Q: What does HSE06-D3(BJ) on r2SCAN+rVV10 geometries give for monolayer PtS₂ supported by a polar CuBiP₂S₆ monolayer (√3×√3 on 1×1 cells, rotated by 30°, the polar layer strained to fit, the polar layer's dipole towards PtS2, which lies on its side with the Cu) (remark: not checked against measurements)?
A: The electrostatic potential step ΔV (upper minus lower vacuum) is 0.220 V.

Q: What does optB86b-vdW give for monolayer PtSe₂ supported by a polar CuBiP₂S₆ monolayer (√3×√3 on 1×1 cells, rotated by 30°, the polar layer strained to fit, the polar layer's dipole away from PtSe2, which lies on its side without the Cu) (remark: not checked against measurements)?
A: The electrostatic potential step ΔV (upper minus lower vacuum) is -0.323 V.